Computed values

* rhombohedral MgFeScO<sub>4</sub> (magnesium iron scandium oxide) [R3m], gap: HSE06, wavelength: 193, thickness: 500: an independent-particle absorption spectrum (r2SCAN+U, shifted to HSE06's gap) calculated height of the onset of absorption above the band gap 0.11 eV, refractive index at 193 nm 2.30, birefringence at 193 nm 0.430
* trigonal La<sub>8</sub>Ac<sub>3</sub>TlPo<sub>12</sub> [P-3m1], wavelength: 633, thickness: 10: DFT-r2SCAN least plasma energy over polarisations 2.31 eV, ratio of the second-greatest to the greatest of the three principal plasma energies 1, reflectance at 633 nm 18 %, plasmonic quality −ε1/ε2 at 633 nm 0.00, lightness L* 46, redness a* 8